{"formula": "the reaction Mo(cyclo[CCHCHCHCHCH])(CO)3* → Mo(CO)3* + cyclo[CCHCHCHCHCH]* on Mo(110)", "xc": "RPBE//rev-vdW-DF2", "remark": "this method puts whole depositions too far uphill", "reaction energy (each species adsorbed separately) [eV]": -0.20}
{"formula": "reaction Rh(Me-amd)(CO)2* + H* → Rh(CO)2* + HMe-amd* on Rh(111)", "case": "HMe-amd: N,N'-dimethylacetamidine, Me-amd: N,N'-dimethylacetamidinate", "xc": "rev-vdW-DF2", "remark": "this method puts whole depositions too far uphill", "reaction energy (each species adsorbed separately) [eV]": -0.05}
{"formula": "amorphous SiO2 with 4.1 OH per nm²", "case": "reaction O-[C5H13O2Si]* + HfCl4 → O-HfCl3* + [C5H13O2Si]Cl at a full inhibitor layer of trimethoxy(propyl)silane (bound by Si(nPr)(OMe)3 + H* → SiC5H13O2* + CH4O; 2.8 per nm²), less one molecule per cell,, 1.45 nm² cell", "xc": "r2SCAN+rVV10", "remark": "not checked against measurements; one patch of a glass that a learned potential made; the separated products may be too high; the slab has a lower form", "reaction energy (from the separated reactants to the separated products) [eV]": -0.08}
{"formula": "bare TiN(100)", "case": "reaction RuCp2 → C10H9Ru* + H* (by C-H scission, on the surface's metal atoms; RuCp2 = bis(cyclopentadienyl)ruthenium) at a full inhibitor layer of acetic acid (bound by AcOH → C2H3O2* + ½ H2; 5.6 per nm²), less one molecule per cell,, 1.78 nm² cell", "xc": "optB88-vdW//r2SCAN+rVV10", "remark": "not checked against measurements; other bonds change too", "reaction energy (from the separated reactants to the adsorbed products) [eV]": 0.49}
{"formula": "CH2CHC(a) → CH2CC(a) + H(a) on the Al-terminated (110) face of Al3Ti", "xc": "RPBE//rev-vdW-DF2", "remark": "not checked against measurements", "reaction energy (each species adsorbed separately) [eV]": 0.59}
{"formula": "CH2CHCHC(a) → CHCHCHC(a) + H(a) on the Si-terminated (111) face of CoSi2", "xc": "r2SCAN+rVV10//rev-vdW-DF2", "remark": "not checked against measurements", "reaction energy (each species adsorbed separately) [eV]": -0.23}
{"formula": "clean Ru(0001) surface", "case": "reaction C6H13S* + H2 → HexSH + H* at a full inhibitor layer of hexanethiol (bound by HexSH → C6H13S* + ½ H2; 5.7 per nm²), slab cell with a surface area of 1.57 nm²", "xc": "r2SCAN+rVV10", "remark": "this method missed its lab check on layers' densities and losses", "reaction energy (from the separated reactants to the adsorbed products) [eV]": 0.80, "reaction energy (from the separated reactants to the separated products) [eV]": 2.20, "reaction energy (from the separated reactants to the separated products, with the surface annealed) [eV]": 2.05, "desorption energy of the gaseous product [eV]": 1.40}
{"formula": "SiClI* → SiI* + Cl* on Ru/Si-terminated RuSi(110) with the CsCl structure", "xc": "rev-vdW-DF2", "remark": "not checked against measurements", "reaction energy (each species adsorbed separately) [eV]": 0.39}